DFT results

1. Y2Ni2BiSb (Cm, #8): r2SCAN meta-GGA magnetic moment 0.0 μ_B/atom
2. HfMn6Ga6 (Amm2, #38): r2SCAN meta-GGA volume 15 Å^3/atom
3. Y2GeI2 (R-3m): r2SCAN+D4 formation energy -1.4 eV per atom
4. CsCrH2F2 (R3m, #160): r2SCAN+rVV10 (remark: the magnetic order is undecided) maximum atomic magnetic moment μ_max 2.18 Bohr magnetons, spontaneous magnetization 0.10 T